First-principles data

CH₃C(CH₃)O* on Mo(110)
functional: rev-vdW-DF2
minimum adsorbate–surface C–Mo distance: 2.19 Å
minimum adsorbate–surface O–Mo distance: 2.14 Å
longest C-C bond length in the adsorbate: 1.51 Å
C-O bond length of the adsorbed species: 1.47 Å